DFT results

hexagonal Ba2Co3Rh3Pb4 in P6/mmm, hexagonal, m/n superlattice, m = 1, n = 1 by PET-OMat-S (machine-learned potential) → average volume per atom 22.0 Å³/atom
rhombohedral Pt2Cu3Ag3 in R-3m, rhombohedral, m/n superlattice, m = 2, n = 2 by vdW-DF2 (remark: doubtful: it includes the strain energy of another functional's geometry) → formation energy per atom 0.07 eV/atom